Simulation summary

Task: estimate the PBE+U result for monoclinic Cr2Ag3NaO6 [Pc].
Answer: largest spin moment on one atom 2.870 μB

Task: estimate the GGA-PBE result for monoclinic Nb3TaC2N2 [C2/m] (+1.5% (100) biaxial strain).
Answer: volume 11 Å³/atom